We ran PBEsol on TaCo [Cmcm] and found that its density of states within about 0.2 eV of the Fermi level is 0.530 states/eV per atom, its mean Fermi velocity is 2.778 10⁵ m/s, its shear modulus (Hill average) is 94.83 GPa, its Young's modulus (Hill average) is 252.5 GPa, its Poisson's ratio (Hill average) is 0.331 and its longitudinal speed of sound in a polycrystal is 5.122 km/s.
When AlGeTa [I4mm] is calculated with PBEsol+SOC, the density of states within about 0.2 eV of the Fermi level is 0.824 states/eV per atom and the mean Fermi velocity is 3.442 10⁵ m/s.
When CoNiSi$_{2}$Ta$_{2}$ [R$\bar{3}$m] is calculated with HSE06, the density of states within about 0.2 eV of the Fermi level is 0.455 states/eV per atom.
When alpha-AuTi (biaxial ε$_{∥}$ = -1%, (001) plane) is calculated with PBEsol, the density of states within about 0.2 eV of the Fermi level is 0.498 states/eV per atom, the mean Fermi velocity is 4.119 10⁵ m/s, the energy relative to the unstrained cell is 1.883 meV/atom and the mean in-plane stress, positive in tension is -1.782 GPa.
We ran mTASK on C40 TaSi2 [P6422] (-1% uniaxial strain along [11-20]) and found that its density of states within about 0.2 eV of the Fermi level is 0.308 states/eV per atom.
When BiN$_{2}$U$_{2}$ [I4/mmm] (biaxial ε$_{∥}$ = +2.4%, (001) plane) is calculated with WC, the density of states within about 0.2 eV of the Fermi level is 1.752 states/eV per atom, the spin polarisation near the Fermi level is 97.80 % and the largest spin moment on one atom is 1.387 μB.
When Ge$_{3}$NiPd$_{3}$Ti$_{2}$ [Amm2] (biaxial ε$_{∥}$ = +3%, (001) plane) is calculated with optB88-vdW, the density of states within about 0.2 eV of the Fermi level is 0.987 states/eV per atom.
We ran AM05 on ZrNi2Cd5 [I4/mmm] and found that its density of states within about 0.2 eV of the Fermi level is 0.527 states/eV per atom.
We ran N12 on O$_{3}$Ru$_{2}$ [C2/m] (in the unit cell of V$_{2}$O$_{3}$) and found that its density of states within about 0.2 eV of the Fermi level is 0.521 states/eV per atom.
When TlY$_{3}$ [Pm$\bar{3}$m] (biaxial ε$_{∥}$ = +1.5%, (111) plane) is calculated with OFR2, the density of states within about 0.2 eV of the Fermi level is 1.530 states/eV per atom, the mean Fermi velocity is 2.162 10⁵ m/s, the energy relative to the unstrained cell is 3.684 meV/atom and the mean in-plane stress, positive in tension is 1.404 GPa.
When NbS$_{3}$Te$_{3}$Zr$_{2}$ [P3m1] is calculated with LDA, the density of states within about 0.2 eV of the Fermi level is 0.555 states/eV per atom.
When Ce$_{2}$Cl$_{5}$O$_{2}$ [Cmmm] (biaxial ε$_{∥}$ = -0.75%, (010) plane) is calculated with PBEsol (remark: doubtful), the density of states within about 0.2 eV of the Fermi level is 0.673 states/eV per atom.
When Dy6Al2O [Fm-3m] is calculated with PBEsol, the density of states within about 0.2 eV of the Fermi level is 3.783 states/eV per atom, the spin polarisation near the Fermi level is -81.43 % and the largest spin moment on one atom is 4.609 μB.
When O$_{5}$Ti$_{4}$ [I4/m] (biaxial ε$_{∥}$ = +2%, (100) plane) is calculated with MS-B86bl, the density of states within about 0.2 eV of the Fermi level is 0.449 states/eV per atom, the energy relative to the unstrained cell is 7.697 meV/atom and the mean in-plane stress, positive in tension is 7.327 GPa.
When Fe7Ni [Pmmm] (-1.5% biaxial strain in the (001) plane) is calculated with HSE06, the density of states within about 0.2 eV of the Fermi level is 0.373 states/eV per atom, the spin polarisation near the Fermi level is -39.84 %, the largest spin moment on one atom is 3.237 μB, the energy relative to the unstrained cell is 1.654 meV/atom and the mean in-plane stress, positive in tension is -1.213 GPa.
When Ru2Pt7 [P-31m] is calculated with HSE06, the density of states within about 0.2 eV of the Fermi level is 1.064 states/eV per atom, the shear modulus (Hill average) is 83.65 GPa, the Young's modulus (Hill average) is 229.0 GPa, the elastic constant C11 is 394.5 GPa, the elastic constant C12 is 267.8 GPa and the elastic constant C13 is 208.2 GPa.
We ran LDA on AgAuPt$_{6}$ [P4/mmm] and found that its density of states within about 0.2 eV of the Fermi level is 0.908 states/eV per atom.
We ran r2SCAN+SOC on GaIn$_{6}$Sr$_{2}$ [P$\bar{3}$m1] (in the unit cell of Sr$_{2}$In$_{6}$Sn) (remark: doubtful) and found that its density of states within about 0.2 eV of the Fermi level is 0.390 states/eV per atom.
We ran AM05 on C$_{4}$MoTa$_{3}$ [I4/mmm] and found that its density of states within about 0.2 eV of the Fermi level is 0.404 states/eV per atom.
We ran LDA on AuIr$_{2}$Zr [P4/mmm] and found that its density of states within about 0.2 eV of the Fermi level is 0.714 states/eV per atom and its mean Fermi velocity is 3.571 10⁵ m/s.
When BaEr$_{2}$O$_{5}$Pd [Immm] is calculated with HSE06, the density of states within about 0.2 eV of the Fermi level is 0.062 states/eV per atom, the spin polarisation near the Fermi level is 21.10 % and the largest spin moment on one atom is 2.974 μB.
When AgAlCuTi [F$\bar{4}$3m] is calculated with r²SCAN, the density of states within about 0.2 eV of the Fermi level is 0.452 states/eV per atom, the mean Fermi velocity is 4.760 10⁵ m/s, the shear modulus (Hill average) is 40.98 GPa, the Young's modulus (Hill average) is 111.8 GPa, the elastic constant C11 is 154.7 GPa and the elastic constant C12 is 127.8 GPa.
When Pt2CuAl4 [R-3m] is calculated with vdW-DF, the density of states within about 0.2 eV of the Fermi level is 0.307 states/eV per atom.
When A15 Cr$_{3}$Rh [Pm$\bar{3}$n] (biaxial ε$_{∥}$ = -1%, (001) plane) is calculated with r2SCAN-L, the density of states within about 0.2 eV of the Fermi level is 1.627 states/eV per atom, the energy relative to the unstrained cell is 3.759 meV/atom and the mean in-plane stress, positive in tension is -5.018 GPa.